First-principles data

PBE gives 4H-SiC (space group P6_3mc) (ε_biax = +2% in the (0001) plane, all other strains zero) a mean nearest-neighbor separation of 1.910 Å, a minimum first-shell distance around C of 1.907 Å and a maximum first-shell bond length around carbon of 1.927 Å.
PBEsol predicts that ordered Si0.5Sn0.5 (space group Pmma) has a cell parameter a of 4.154 Å, a unit cell dimension b of 4.249 Å, a length of lattice vector c of 6.028 Å, a ρ_calc of 4.582 g/cm^3, a mean nearest-neighbor separation of 2.508 Å and a minimum first-shell distance around Si of 2.427 Å.